Simulation summary

a (010)-oriented MgCu2SiSSe3 surface [Cm] (7.9 Å slab) was studied in HSE12, where its IP equals 6.5 eV. a (010)-oriented Cd4ZnS3Se2 surface [Cm] (8.2 Å slab) was studied in HSE03, where its IP equals 6.4 eV. Within DFT (r2SCAN), a (11-20)-oriented Li2Ba2PSb surface [P-6m2] (7.0 Å slab) is found to have an IP of 3.0 eV. A nanosheet of SnPS3 was studied in WC, where its IP equals 5.7 eV. Within DFT-LDA, a nanosheet of Mo2STe3 [C2/m] (layer count 3) (remark: doubtful) is found to have an IP of 5.1 eV. Within rVV10, a nanosheet of Zr2Se3Te [Cc] (layer count 2) is found to have an IP of 5.3 eV. a (001)-oriented Rb2CdF4 surface [I4/mmm] (20.7 Å slab) was studied in TASK, where its IP equals 5.8 eV. Within OFR2, a (11-20)-oriented corundum-type Ga2O3 surface (10.0 Å slab) is found to have an IP of 7.0 eV. Within GAM, a (101)-oriented Tl2SeBr6 surface [I4/m] (5.9 Å slab) is found to have an IP of 6.5 eV. a (11-20)-oriented Ga2NAs surface [R3m] (3.6 Å slab) was studied in DFT-LDA, where its IP equals 5.7 eV. a (010)-oriented ScBi3O6 surface [P21/c] (6.2 Å slab) was studied in DFT (r2SCAN), where its IP equals 5.7 eV. Experiment gives SnO2 (P42/mnm) an ionisation energy of 8.6 eV. Within HSEsol, a (101)-oriented tetragonal rutile SnO2 surface (10.7 Å slab) is found to have an IP of 8.4 eV. Within mTASK, a thin (11-20)-oriented layer of CdInSbSe (thickness ≈ 9 Å, indices referred to the ordered cell, P substituted for the outermost Sb) is found to have an IP of 5.5 eV. Within SCAN+rVV10, a (010)-oriented Ba5SnS6 surface [C2/m] (19.9 Å slab) is found to have an IP of 3.2 eV. Within BEEF-vdW, the (001) surface of RbNaCdO2 [C2/c] (7.2 Å film) is found to have an IP of 3.9 eV. Within hybrid DFT (HSE06), a (001)-oriented RbAuCdS2 surface [Pcca] (3.5 Å slab) is found to have an IP of 5.5 eV. a (11-20)-oriented InZnVF6 surface [P312] (10.7 Å slab) was studied in DFT (PBEsol), where its IP equals 4.6 eV. V_Se× (site 1 of 2) in a sheet of HBiSe2O6 (periodic cell with 30 atoms) was studied in MS1 (remark: doubtful), where its IP equals 5.8 eV. Within HSE12, a (010)-oriented MgCdS2 surface [Pna21] (4.1 Å slab) is found to have an IP of 7.3 eV. a (11-20)-oriented hexagonal CsVCl3 surface (10.8 Å slab) was studied in hybrid DFT (HSE06) (remark: not the ground state), where its IP equals 4.7 eV. Within hybrid DFT (HSE06), a (100) film of CaAl2Se4 (about 7 Å thick (on the ordered crystal's own axes), with Te for the outermost Se) is found to have an IP of 6.4 eV. Within hybrid DFT (HSE06), a (110)-oriented BaScAuTe3 surface [Cmcm] (8.3 Å slab) is found to have an IP of 4.7 eV. a (010)-oriented BiAs3Se6 surface [P21/m] (7.7 Å slab) was studied in HISS, where its IP equals 5.9 eV. Within DFT (PBEsol), a (010)-oriented Mg2HgSe3 surface [Cc] (19.1 Å slab) is found to have an IP of 6.0 eV. Within SCAN+rVV10, a (100)-oriented Pb2CdS3 surface [Imm2] (8.4 Å slab) is found to have an IP of 5.0 eV. a (110)-oriented SrPbSe2 surface [P4/mmm] (9.2 Å slab) was studied in DFT (r2SCAN), where its IP equals 4.4 eV. The (11-20) surface of CuInO3 [R3m] (6.8 Å film) was studied in DFT (PBEsol), where its IP equals 5.9 eV. a (010)-oriented Cs5H4Br surface [C2/m] (9.1 Å slab) was studied in DFT (PBEsol), where its IP equals 3.2 eV. a (10-11)-oriented hexagonal GeO2 surface (6.9 Å slab) was studied in DFT (r2SCAN), where its IP equals 8.0 eV. Within DFT (r2SCAN), a (001) film of TlCO2H (about 9 Å thick, with S for the outermost O) is found to have an IP of 6.1 eV. Within DFT-LDA, a (010)-oriented Na2HOBr surface [P21/m] (7.4 Å slab) is found to have an IP of 6.1 eV. a (10-10)-oriented Rb2PuCl6 surface [P-3m1] (18.8 Å slab) was studied in DFT (r2SCAN), where its IP equals 6.1 eV.